Simulation summary

1. ordered Hf0.5Zr0.5O2 [No. 7], aluminum substitutional on zirconium, total spin moment of 2 μB in the +1 charge state and 1 μB in the 0 charge state: HISS (remark: the same atoms are lower as another defect; such values missed their lab check) emission width at 0 K (electron capture at charge +1) 0.56 eV
2. SiO2/Si3N4 interface, N atom (bonded to 3 Si at 1.75 to 1.76 Å; 4.8 Å from the defect's centre; 5.0 Å into the amorphous Si3N4 from the other interface) at an N vacancy (charge -3; 6.2 Å into the amorphous Si3N4 from the interface) in a stack: HSE06 ΔSCF (remark: atoms' shifts narrowly missed their lab check; one small model of the interface; not converged with the cell's size) core-level N 1s binding-energy shift (relative to the mean line inside the amorphous Si3N4 without the defect) -1.13 eV
3. elemental silicon (Si) [No. 227], silver replacing silicon at the Shockley partial of 30° character, Burgers vector 1/6⟨112⟩, line along ⟨110⟩, glide plane (111), core structure: glide set, with its core atoms paired along the line, one defect per 15.4 Å of line: r2SCAN (remark: this method missed its lab check) binding energy to the dislocation (positive if they attract, Fermi level 0.14 eV above the valence band) 1.28 eV, binding energy to the dislocation (positive if they attract, Fermi level 0.73 eV above the valence band) 1.51 eV
4. gaseous SnCl2(NCMe), name: (acetonitrile)dichlorotin: binary-encounter-Bethe (BEB) theory on G0W0 levels//ωB97X-D3(BJ) (remark: not checked against measurements) total electron-impact ionization cross section at 70 eV 17.7 Å², total electron-impact ionization cross section at 100 eV 16.9 Å², total electron-impact ionization cross section at 200 eV 12.9 Å², total electron-impact ionization cross section at 500 eV 7.38 Å², total electron-impact ionization cross section at 1000 eV 4.42 Å²
5. monoclinic ZrO2 [P21/c], Al on Zr's site next to a vacancy of O, charge 0, spin 1/2, on the O site with 3 Zr at a mean 2.09 Å, about C1 symmetry, nucleus: Zr with 6 O at 2.04 to 2.26 Å, with the most spin: HSE06 net spin on the atom (in its Voronoi cell) 0.353 electrons, net s spin on the atom (in its PAW sphere) 0.034 electrons, net p spin on the atom (in its PAW sphere) 0.007 electrons, net d spin on the atom (in its PAW sphere) 0.149 electrons, net f spin on the atom (in its PAW sphere) 0.001 electrons
6. gas-phase ligand exchange Nb((CH3)3CN)(N(CH3)2)3 + Si2H6 → NbH((CH3)3CN)(N(CH3)2)2 + CH3N(CH3)SiH2SiH3: r2SCAN-D4//ωB97X-D3(BJ) (remark: not checked against measurements) reaction enthalpy at 298 K 53.3 kJ/mol
7. unmodified nickel (111), ordered monolayer of the phosphonic acid C6H7O3P (R-PO(OH)2 → RPO3H* + ½ H2, R = phenyl), grafting density 4.81 molecules/nm², 2 per simulation cell: r2SCAN+rVV10 on rev-vdW-DF2 geometries (remark: this kind of calculation missed its lab check; such changes were mostly too negative) change in work function on coating -1.51 eV
8. IGZO (ZnInGaO4) [No. 160], beryllium substitutional on zinc: DD-RSH-CAM (remark: a charge may not be stable; the host's gap may be too wide) transition level above valence band (+4/+3) 0.10 eV
9. near-interface oxygen interstitial in SiO2/4H-SiC(11-20), 1.1 Å into the 4H-SiC from interface 2, bonded to 2 Si at charge 0, bonded to 2 Si at charge -2: HSE06 (remark: one site in one model; shallow levels aren't counted; its rebonding leaves an atom further out short of a bond; the defect moves or rebonds away from this site; its depth differs with its charge) stable charge with the Fermi level at the VBM of 4H-SiC 0.00 e, stable charge with the Fermi level at the CBM of 4H-SiC -2 e
10. bixbyite indium sesquioxide [No. 206], interstitial silicon atom, defect charge +4, concentration 1e20 cm⁻³, carrier-phonon scattering not included: PBEsol (partly with r2SCAN force constants) + T-matrix and Boltzmann transport (remark: the same calculation in r2SCAN missed its lab check on dopants that give free carriers; the defect's scattering is probably a little low) lattice thermal conductivity at 200 K 11.3 W/(m K), lattice thermal conductivity at 400 K 6.44 W/(m K), lattice thermal conductivity at 600 K 4.75 W/(m K)
11. bcc Mo Σ3 (112)[1-10] symmetric tilt grain boundary containing Cr solute, area per solute atom of 0.73 nm²: PBEsol (remark: the same calculation in r2SCAN missed its lab check) segregation energy from a substitutional site in bulk Mo (negative if bound) (most stable site) -0.05 eV
12. hydroxylated α-Al2O3(0001) slab carrying 15.3 bridging OH groups per square nanometer of surface, surface O atom (bonded to H and Al, and to Ga of the adsorbate; donating 2 H bonds to O; 0.2 Å above the adsorbate-free surface's top heavy atom) beside intact adsorbed GaBr3, adsorbate coverage of 0.73 per nm²: r2SCAN ΔSCF on r2SCAN+rVV10 geometries (remark: its lab check passed, but had no case like this) core-level O 1s binding energy (from the vacuum level of the adsorbate-free surface, calibrated to one measured line) 536.57 eV, core-level O 1s binding-energy shift (relative to the substrate's own line) 2.33 eV, initial-state part of the O 1s shift (relative to the substrate's own line) 2.24 eV, final-state (screening) part of the O 1s shift (relative to the substrate's own line) 0.09 eV
13. WF6 on a β-Si3N4(10-10) substrate with NH2 and NH areal densities of 4.5 and 4.5 nm⁻², respectively, associative (non-dissociative) adsorption at 0.76 nm⁻²: r2SCAN+rVV10 (remark: a bond of the surface opens) deformation energy of the surface 2.38 eV, deformation energy of the adsorbate 2.97 eV, interaction energy of the deformed adsorbate and surface -6.62 eV, nonlocal dispersion term of the adsorption energy -0.37 eV
14. RhH(PF3)4 adsorbed on Rh(111) precovered with 1.9 PF3 per nm², 1.57 nm² cell: optB88-vdW//rev-vdW-DF2 (remark: the same calculation in rev-vdW-DF2 missed its lab check on clean surfaces) adsorption energy (negative if bound) -2.04 eV
15. niobium disilicide (NbSi2) [No. 180], C40-type structure, fully relaxed shear deformation in the (0001)[01-10] system: r2SCAN volume change (at 24.5% shear strain) 1.7 %
16. zirconium orthosilicate (ZrSiO4) [No. 141], diffusion of interstitial manganese, path: the lowest for long-range travel along one line, charge 0: PBEsol (remark: not a true saddle in this method; the supercell may bias an open shell's anisotropy; an unconfirmed saddle; not checked against measurements) slope of the migration barrier with tensile biaxial strain in the (001) plane 13 meV/%, slope of the migration barrier with tensile strain under uniaxial stress along [100] (minimum over orientations) -6 meV/%, slope of the migration barrier with tensile strain under uniaxial stress along [100] (maximum over orientations) 19 meV/%
17. MFM capacitor at V = 0 (film: Pca21 Hf0.5Zr0.5O2 (111), both electrodes: Ru (0001)), 6 cation planes thick, ordered alloy, hcp Ru strained to fit the film, abrupt single-domain model, polarization counted from cubic fluorite, with V in place of all the outermost cations and 1/2 O added for each outermost cation at its top interface, polarized toward the top interface, planes counted from the interface that the polarization points away from: r2SCAN+rVV10 (remark: not checked against measurements; the film became distorted at an interface) out-of-plane polar cation-anion offset in cation plane 1 0.18 Å, out-of-plane polar cation-anion offset in cation plane 2 0.21 Å, out-of-plane polar cation-anion offset in cation plane 3 0.20 Å, out-of-plane polar cation-anion offset in cation plane 4 0.20 Å, out-of-plane polar cation-anion offset in cation plane 5 0.22 Å, out-of-plane polar cation-anion offset in cation plane 6 0.22 Å
18. second transition state in the aqueous cleavage of the Si-O bond of SiH(GeH3)2-OH (a cluster model of SiGe) by OH⁻, 3 further explicit waters, etchant at 1 mol/L, associative path; at this point: Si-O breaks and H transfer: B3LYP-D4/C-PCM Si-O distance (bond to the leaving group) 2.576 Å, magnitude of the imaginary frequency 71 cm-1
19. surface reaction Ni(CH2CHCH2)2* → Ni(CH2CHCH2)(CH2CHCH)* + H* on nickel-terminated δ-Ni2Si(100) (axes b < a < c) precovered with 5.7 chlorine atoms/nm², supercell area of 1.05 nm²: harmonic transition-state theory on RPBE//rev-vdW-DF2 (remark: may be too fast, as any rise to the separated fragments isn't counted) log10 of the reaction probability per collision from the gas (300 °C, if the layer doesn't block it) -21.0
20. non-crystalline In-Ga oxide of metal composition In:Ga = 1:5, O atom (bonded to 3 Ga; 3.66 Å from the defect) at an O vacancy (charge +2; the missing O was bonded to 1 In and 2 Ga; nearest metals Ga at 2.1 Å, In at 2.3 Å, Ga at 3.1 Å, Ga at 3.5 Å and In at 3.6 Å): HSE06 on r2SCAN geometries (remark: such values missed their lab check; a learned potential made the glass) quadrupole coupling C_Q of ¹⁷O -5.27 MHz
21. 3C-carborundum [No. 216], carbon–hydrogen complex (C_Si–H_i), 3C polytype, charge 0, spin 1/2, about C3v symmetry, nucleus: C with 1 H at 1.09 Å and 3 Si at 1.85 Å, 2.74 Å from the atom with the most spin: HSE06 isotropic ¹³C hyperfine coupling a 43.9 MHz, axial ¹³C hyperfine coupling b (A∥ = a + 2b) 4.76 MHz, net spin on the atom (in its Voronoi cell) 0.039 electrons, net s spin on the atom (in its PAW sphere) 0.007 electrons, net p spin on the atom (in its PAW sphere) 0.025 electrons
22. the gas-phase dissociative ionization e⁻ + SbH(tBu)2 → SbH(tBu)⁺ (rearranged) + tBu + 2 e⁻: ωB97M-V//ωB97X-D3(BJ) (remark: not checked against measurements) thermochemical threshold energy at 0 K 9.55 eV
23. β-gallia, calcium–hydrogen complex (Ca_Ga–H_i), Ga site with 6 O ligands, mean bond length 2.00 Å, net spin moment 1 μB when the charge is +1 and 0 μB when it is 0: HSE06 (remark: from an extrapolated curve; such barriers missed their lab check, and real ones can be far lower) Marcus capture barrier (electron capture at charge +1) 1.51 eV
24. C penetration into TiSi(210) (Si/Ti termination), axes b < c < a, 1.0 C atoms/nm², from its most stable site on the surface to that up to 2.15 Å deep: rev-vdW-DF2 + harmonic transition-state theory (remark: not checked against measurements) log10 of the rate constant in s⁻¹ (200 °C) 6.5, log10 of the rate constant in s⁻¹ (300 °C) 7.6, log10 of the rate constant in s⁻¹ (400 °C) 8.4
25. rutile GeO2 (P42/mnm) doped with Mo on 6.25% of the Ge sites (2.2×10²¹ cm⁻³), periodic neutral impurities, r2SCAN lattice of the undoped host, spin-orbit coupling neglected: HSE06 on r2SCAN geometries (remark: not checked against measurements) share of the conduction band edge on Mo 0.8 %, spin splitting of the conduction band edge (minority minus majority) 0.022 eV
26. a free-standing (001) film of 6 cation layers cut from monoclinic (P21/c) Hf0.5Zr0.5O2, Hf and Zr in alternate planes, 2×1 cell, bare, doped with 1 Zn for Hf and 1 O vacancy per 53 Å² cell, dopants in the outermost cation layer at the face with the lower vacuum level before doping: r2SCAN+rVV10 (remark: this method missed its lab check) segregation energy from the film's middle (negative if favorable) -1.776 eV per Zn
27. Ga on Ru's site in amorphous Ru50Zr50, mean over sites: PBEsol on r2SCAN geometries (remark: not checked against measurements; a learned potential made the glass) substitution energy (against bulk Ga and bulk Ru) -0.67 eV
28. niobium trialuminide (NbAl3) [No. 139], Ir impurity, chemical potentials bounded by the elemental phases or spontaneous vacancy formation, competing compounds not considered: r2SCAN (remark: this method missed its lab check) equilibrium activation energy of diffusion by Al vacancies, from its most stable site (Nb-rich) 3.71 eV, equilibrium activation energy of diffusion by Al vacancies, from its most stable site (Al-rich) 5.90 eV
29. a-In–Ga–Zn–O with cation ratio In:Ga:Zn = 2:1:1, O atom (bonded to 2 In, 1 Ga and 1 Zn; 3.50 Å from the defect) at interstitial H (charge -1; as H on metal; nearest metals In at 1.8 Å, In at 2.1 Å, In at 2.8 Å, Ga at 3.1 Å and In at 3.2 Å): LAK on r2SCAN geometries (remark: such values missed their lab check; a learned potential made the glass; usually not the lowest form at this charge) quadrupole coupling C_Q of ¹⁷O 1.60 MHz
30. Ge(111) covered by 1 ML H (one per top Ge atom), etch step (*Ge)GeCl3 + H(g) → *Ge• + GeHCl3(g) (H• breaking the last Ge-Ge back bond), 1.25 nm² supercell: HSE06-D3(BJ)//r2SCAN+rVV10 with a CCSD(T) cluster correction (remark: not checked against measurements) adsorption energy before reaction (negative if bound) 0.00 eV
31. o-hafnium dioxide [No. 29], carbon–titanium complex (C_O–Ti_Hf), charge +1, spin 1/2, on the O site with 3 Hf at a mean 2.10 Å, about C1 symmetry, nucleus: Ti with 6 O at 1.92 to 2.20 Å and 1 C at 1.94 Å, part of the defect, 1.94 Å from the atom with the most spin: HSE06 (remark: not checked against measurements; this charge is never the stable one; the electron may be partly the host's own) quadrupole coupling eQVzz/h of ⁴⁷Ti -55.4 MHz, field-gradient asymmetry η 0.56
32. non-crystalline In-Ga oxide of metal composition In:Ga = 3:1, hydroxyl's O at interstitial H (charge +1): LAK with a full core hole on r2SCAN geometries (remark: such values missed their lab check; a learned potential made the glass; some sites aren't minima in HSE06; some sites include a lasting rearrangement of the glass) centroid of the O K-edge absorption (over 528 to 548 eV, with 1 eV broadening, calibrated to ZnO's measured peak, mean over the 17 sites where it's bonded to 3 In) 539.19 eV, centroid of the O K-edge absorption (over 528 to 548 eV, with 1 eV broadening, calibrated to ZnO's measured peak, mean over the 3 sites where it's bonded to 1 In and 1 Ga) 539.26 eV, shift of the onset of the O K-edge absorption (relative to the same atom without the defect, mean over 33 sites) 2.03 eV, shift of the onset of the O K-edge absorption (relative to the same atom without the defect, lowest of 33 sites) 1.33 eV, shift of the onset of the O K-edge absorption (relative to the same atom without the defect, highest of 33 sites) 2.52 eV, scatter (1σ) of the shift of the onset of the O K-edge absorption (over 33 sites) 0.28 eV